Computed values

formula  symmetry  system  theory  remark  result
CdPo  F-43m  neutral Po-on-Cd antisite, 32-atom cell, Cd-rich  DFT (r2SCAN)  -  defect formation energy 3.56 eV
A15 Mo3Pt  Pm-3n  -  HSE12s  -  density of states within about 0.4 eV of the Fermi level 0.847 states/eV per atom
LaYPS(11-20) surface  R3m, no. 160  6.1 Å film  r2SCAN+D3(BJ)+SOC  doubtful: it includes the strain energy of another functional's geometry  surface energy 1.50 J/m²
V4InGaC2(11-20) surface  P-6m2, no. 187  4.4 Å film  DFT (r2SCAN)  -  surface energy 2.32 J/m²
SnO (stannous oxide)  Pca21, no. 29  isolated sheet, 1 layer  r2SCAN+rVV10  -  cleavage energy 0.36 J/m²
CaPdAs2  P21/m, no. 11  -  optB88-vdW  -  density of states within about 0.4 eV of the Fermi level 0.350 states/eV per atom
HfTa2Ge2  P4/mbm  (100) surface, 13.9 Å film  r2SCAN+SOC  -  computed band gap 0.00 eV
monoclinic lanthanum tantalate  -  S substituting for O (S_O) (site 4 of 4), 1 in 16  hybrid DFT (HSE06)  -  substitution energy 3.49 eV
Fe8Co2Si(100) surface  C2/m, no. 12  6.9 Å film  DFT (r2SCAN)  -  net moment 2.26 μB per atom
Ca2CdSbBi(100) surface  Cmc21, no. 36  4.7 Å film  HISS  -  computed smallest direct gap 1.281 eV
TiMnIrSn(110) surface  F-43m, no. 216  4.4 Å film  DFT-LDA  doubtful: it includes the strain energy of another functional's geometry  surface energy 2.10 J/m²
RbKCu2H4  F-43m, no. 216  -  DFT-LDA  -  energy of formation -0.25 eV per atom
Na10Pd5S9O  P1, no. 1  far pair  hybrid DFT (HSE06)  -  shortest distance between the two O atoms 4.621 Å
Zr2PdS4  I41/amd, no. 141  neutral S vacancy (V_S), 28-atom cell  DFT (PBEsol)  -  mean outward shift of the defect site's first shell of neighbours 0.733 Å
Al2BAs3(100) surface  I-4m2, no. 119  9.4 Å film  DFT-LDA  doubtful: it includes the strain energy of another functional's geometry  surface energy 0.87 J/m²
Nb6WRh  I4/mmm, no. 139  Pt substituting for Rh (Pt_Rh), 1 in 4  MVS  -  density of states within about 0.4 eV of the Fermi level 0.734 states/eV per atom
CoPd2Ni9  P4/mmm  neutral Pd vacancy, 48-atom cell  DFT (r2SCAN)  -  density of states within about 0.4 eV of the Fermi level 1.069 states/eV per atom; spin polarisation near the Fermi level -73.12 %; net spin moment of the cell 38.44 μB; largest spin moment on one atom 2.128 μB
NaLiMnS2  P1  neutral Li-on-Na antisite, 30-atom cell  GW (G0W0@HSE06)  -  computed widest gap near the Fermi level 4.162 eV; computed gap between filled and empty levels 4.162 eV
LuSi2TaO8  I-4m2, no. 119  neutral O vacancy (V_O) (site 1 of 2), 36-atom cell, from the pure elements  SevenNet-l3i5 (machine-learned potential)  -  defect formation energy 5.63 eV
AgCuZn2  I-4m2  neutral Cu-on-Ag antisite, 36-atom cell  DFT (r2SCAN)  -  mean outward shift of the defect site's first shell of neighbours -0.062 Å; largest shift of a host atom 0.089 Å
NbIrNi4  F-43m, no. 216  neutral Ir-on-Nb antisite (Ir_Nb), 24-atom cell  rVV10  -  density of states within about 0.4 eV of the Fermi level 1.187 states/eV per atom; spin polarisation near the Fermi level -13.15 %; net spin moment of the cell 6.293 μB; largest spin moment on one atom 0.412 μB
Y2ScCu3(101) surface  P4/mmm, no. 123  6.4 Å film  SOGGA  -  density of states within about 0.2 eV of the Fermi level 1.125 states/eV per atom
Ta4CoSi  P4/mcc  neutral Ta vacancy, 24-atom cell, from the pure elements  DFT-LDA  doubtful: it includes the strain energy of another functional's geometry  defect formation energy 4.27 eV
Na2HgSnSe4  I-4, no. 82  -  DD-r2SCANH  -  computed widest gap near the Fermi level 2.476 eV; computed gap between filled and empty levels 2.476 eV
La2AsSb  R-3m, no. 166  P substituting for Sb (P_Sb), 1 in 7  hybrid DFT (HSE06)  -  density of states within about 0.4 eV of the Fermi level 0.083 states/eV per atom
Pt2Cu(001) surface  I4/mmm, no. 139  22.3 Å film  HSE12  -  computed band gap 0.00 eV
Tl2TeCl2Br4  C2/m, no. 12  Pb substituting for Tl (Pb_Tl), 1 in 8  MS1  doubtful: it includes the strain energy of another functional's geometry  substitution energy 1.15 eV
RuPdAs  F-43m, no. 216  -  DFT (r2SCAN)  -  lattice constant a 5.746 Å
MgPdCuO4  Imma, no. 74  neutral Cu vacancy (V_Cu), 28-atom cell  DFT (PBEsol)  doubtful: the moment doesn't fit the electron count, so bands are partly filled on this k-mesh  net spin moment of the cell 1.312 μB; largest spin moment on one atom 0.551 μB
Nb2Ru  -  slab model of the (001) surface, about 10 Å thick, with V for the outermost Nb  DFT-LDA  -  density of states within about 0.2 eV of the Fermi level 1.395 states/eV per atom; spin polarisation near the Fermi level 13.90 %; largest spin moment on one atom 1.565 μB
Rh3Bi2S2  R-3m, no. 166  Mn substituting for Rh (Mn_Rh), 1 in 12  DFT (PBEsol)  doubtful  net spin moment of the cell 3.533 μB
GaAl2N3  P4/nmm  O substituting for N (next to 5 Al and 1 Ga), 1 in 24  DFT (r2SCAN)  doubtful  net spin moment of the cell 0.125 μB; largest spin moment on one atom 0.018 μB